Within GGA-PBEsol, HfTi2N3 in I4/mmm is found to have a computed band gap of 0.0 eV.
The (11-20) surface of MgTiB4 in P6/mmm (7.5 Å film) was studied in LDA, where its computed band gap equals 0.0 eV.
δ-zinc dichloride was studied in HSE06@PBE, where its computed band gap equals 5.6 eV.
the (100) tetragonal SnSi$_2$Ge$_3$ surface in I-4m2, #119 (6.1 Å film, hydrogen-capped) was studied in HSE06@PBE, where its computed band gap equals 1.7 eV.
Within r²SCAN, the (11-20) surface of GeSiCSn in R3m (7.5 Å film) is found to have a computed band gap of 0.3 eV.
the (11-20) trigonal HgGeNAs surface in P3m1, #156 (3.9 Å film) was studied in TPSS, where its computed band gap equals 1.7 eV.
Within rev-vdW-DF2, L21 NbRu$_2$Al is found to have a computed band gap of 0.0 eV.
the (110) cubic boron nitride surface (10.2 Å film) was studied in rSCAN, where its computed band gap equals 3.1 eV. As measured, bulk BN (cubic, F-43m) has a band gap of 6.0 eV.
trigonal TaSiC$_2$ in P3m1, #156 was studied in GGA-PBE, where its computed band gap equals 0.0 eV.
trigonal Sn$_2$GeSe$_6$ in P-31m, #162 was studied in r2SCAN+D3(BJ), where its computed band gap equals 0.6 eV.
Within HSE06+D3(BJ), a sheet of W3S4Se2 in Cm (4 layers) is found to have a computed band gap of 0.8 eV.
monoclinic SnMoS$_4$ in Cm, #8 was studied in optB88-vdW, where its computed band gap equals 0.0 eV.
Within PBEsol0, orthorhombic Mg$_3$SeTe$_2$ in Immm, #71 is found to have a computed band gap of 1.8 eV.
Within HSE03, monoclinic In$_3$Ga$_3$AlBN$_8$ in Cm, #8 is found to have a computed band gap of 1.5 eV.
Within LDA, tetragonal GaAl$_2$P$_3$ in I-4m2, #119 is found to have a computed band gap of 1.4 eV.
Within PBE+D4, monoclinic CsNaH$_2$O$_2$ in Pm, #6 is found to have a computed band gap of 2.5 eV.